Simulation summary

We ran MACE-MPA-0+D3(BJ) (machine-learned potential) on a Nb dopant on a Sb site (3-fold site) in monoclinic Sb2AsS2 (space group C2/m) (sublattice concentration 1/12) and found that its substitution energy E_sub is -0.02 eV.